Calculated properties

Formula, System, Functional, Remark, Result
MoBr4/Si3H8 thermal ALD process for MoSi2 on Si-terminated hexagonal MoSi2(10-11), "doses: 10 Pa for 2 s then 100 Pa for 10 s, with 5 s purges", a mean-field microkinetic model on rev-vdW-DF2 (worse than guessing on published processes), "this model missed its lab check; growth from the precursor alone may be false; some by-products' volatility is assumed; saturation is unsure, as dense layers rebuild the surface; the precursor may go on decomposing, so the real window may end far lower; the film may be impure; a dose's limit may be the assumed depth at some temperatures", lowest temperature of the ALD window (scanned from 50 to 400 °C) 200 °C; highest temperature of the ALD window (scanned from 50 to 400 °C) 400 °C
"thermal ALD of Rh on Rh(100) from Rh(CH2CHCH2)(CO)2, then O2", "doses: 10 Pa for 2 s then 100 Pa for 10 s, with 5 s purges", a mean-field microkinetic model on r2SCAN+rVV10//rev-vdW-DF2 (worse than guessing on published processes), "this model missed its lab check; the model has no sink for the precursor's carbon, so any that stays limits growth; saturation is unsure, as dense layers rebuild the surface", lowest temperature of the ALD window (scanned from 50 to 400 °C) 50 °C